Calculated properties

We ran r2SCAN-D4//ωB97X-D3(BJ) on gaseous NiCl2(thf) (name: dichloro(tetrahydrofuran)nickel) (remark: not checked against measurements) and found that its vertical IP is 9.15 eV, its vertical electron affinity (VEA) is 1.70 eV, its EA (adiabatic) is 1.85 eV and its vertical detachment energy of the anion is 2.21 eV.
We ran PBE0-D3(BJ)//ωB97X-D3(BJ) on gaseous WF6(PMe3) (name: hexafluoro(trimethylphosphine)tungsten) (remark: not checked against measurements) and found that its vertical IP is 10.14 eV, its adiabatic IP (cation fragments into a weakly bound complex) is 7.33 eV, its vertical electron affinity (VEA) is 1.34 eV, its adiabatic electron affinity (AEA) with the anion as a loose complex of fragments is 2.60 eV and its vertical detachment energy of the anion (weakly bound fragments) is 3.76 eV.
We ran B2GP-PLYP-D3(BJ)//ωB97X-D3(BJ) on gaseous n-Si4H10 (name: tetrasilane) and found that its vertical IP is 9.68 eV, its ionization energy (adiabatic) is 8.71 eV and its EA (adiabatic) is 0.01 eV.
We ran r2SCAN-D4//ωB97X-D3(BJ) on gaseous MoCl(NCMe)2 (name: bis(acetonitrile)chloromolybdenum) (remark: not checked against measurements) and found that its vertical IP is 6.38 eV, its ionization energy (adiabatic) is 5.11 eV, its adiabatic electron affinity (anion optimises to a rearranged structure) is 2.51 eV and its VDE of the anion after isomerisation is 2.11 eV.
We ran ωB97M-V//ωB97X-D3(BJ) on gaseous Hf(OMe)4(CO) (name: carbonyltetramethoxohafnium) (remark: not checked against measurements) and found that its vertical IP is 9.55 eV, its ionization energy (adiabatic) is 8.69 eV, its EA (adiabatic) is 0.33 eV and its vertical detachment energy of the anion is 1.71 eV.
We ran PBE0-D3(BJ)//ωB97X-D3(BJ) on gaseous Fe(CO)3 (name: tricarbonyliron) (remark: not checked against measurements) and found that its vertical IP is 7.50 eV.
When gaseous InMe2(OAc) (name: (acetato)dimethylindium) is calculated with r2SCAN-D4//ωB97X-D3(BJ) (remark: not checked against measurements), the vertical IP is 9.21 eV, the ionization energy (adiabatic) is 8.37 eV, the adiabatic electron affinity (anion optimises to a rearranged structure) is 0.32 eV and the VDE of the anion after isomerisation is 1.78 eV.
When gaseous FeH2 (name: iron dihydride) is calculated with ωB97M-V//ωB97X-D3(BJ) (remark: not checked against measurements), the vertical IP is 10.05 eV, the adiabatic ionization energy (rearranged cation) is 7.61 eV, the vertical electron affinity (VEA) is 1.09 eV, the EA (adiabatic) is 1.08 eV and the vertical detachment energy of the anion is 1.10 eV.
We ran B2GP-PLYP-D3(BJ)//ωB97X-D3(BJ) on gaseous TaF5(py) (name: pentafluoro(pyridine)tantalum) (remark: not checked against measurements) and found that its vertical IP is 10.81 eV, its ionization energy (adiabatic) is 10.40 eV, its vertical electron affinity (VEA) is 0.62 eV, its EA (adiabatic) is 1.20 eV and its vertical detachment energy of the anion is 1.71 eV.
We ran B2GP-PLYP-D3(BJ)//ωB97X-D3(BJ) on gaseous RuCp2 (name: bis(cyclopentadienyl)ruthenium) and found that its vertical IP is 7.46 eV.
When gaseous BMe2F (name: fluorodimethylborane) is calculated with PBE0-D3(BJ)//ωB97X-D3(BJ), the vertical IP is 10.99 eV and the ionization energy (adiabatic) is 10.20 eV.
We ran r2SCAN-D4//ωB97X-D3(BJ) on gaseous PH(iPr) (name: hydrido(isopropyl)phosphorus) (remark: not checked against measurements) and found that its vertical IP is 8.77 eV, its adiabatic ionization energy (rearranged cation) is 7.81 eV, its vertical electron affinity (VEA) is 0.82 eV, its EA (adiabatic) is 0.92 eV and its vertical detachment energy of the anion is 0.92 eV.
When gaseous GaBr3(PMe3) (name: tribromo(trimethylphosphine)gallium) is calculated with ωB97M-V//ωB97X-D3(BJ) (remark: not checked against measurements), the vertical IP is 9.50 eV, the ionization energy (adiabatic) is 8.97 eV, the EA (adiabatic) is 0.92 eV and the vertical detachment energy of the anion is 2.46 eV.
When gaseous Ru(CO)4(PF3) (name: tetracarbonyl(trifluorophosphine)ruthenium) is calculated with B2GP-PLYP-D3(BJ)//ωB97X-D3(BJ) (remark: not checked against measurements), the vertical IP is 8.74 eV, the ionization energy (adiabatic) is 7.84 eV, the EA (adiabatic) is 0.85 eV and the vertical detachment energy of the anion is 2.22 eV.
We ran ωB97M-V//ωB97X-D3(BJ) on gaseous PEt (name: ethylphosphorus) (remark: not checked against measurements) and found that its vertical IP is 8.71 eV, its ionization energy (adiabatic) is 7.97 eV, its vertical electron affinity (VEA) is 0.70 eV, its EA (adiabatic) is 0.77 eV and its vertical detachment energy of the anion is 0.77 eV.
We ran PBE0-D3(BJ)//ωB97X-D3(BJ) on gaseous RhCp(CO)(PMe3) (name: carbonyl(cyclopentadienyl)(trimethylphosphine)rhodium) (remark: not checked against measurements) and found that its vertical IP is 6.58 eV and its ionization energy (adiabatic) is 6.26 eV.